First-principles data

crystal & system & experiment & method & result \\
\hline
zincblende beryllium telluride & ε_[111] = -0.5%, uniaxial & - & PBE+SOC & harmonic mean of the directional hole effective masses 0.259 m_0 \\
rutile-type ruthenium oxide & uniaxial strain ∥ [001]: +1%, transverse dimensions constant & unstrained RuO2 (rutile, P42/mnm): band gap = 0 eV (metallic, no gap) & DFT (r2SCAN) & calculated energy band gap 0.00 eV \\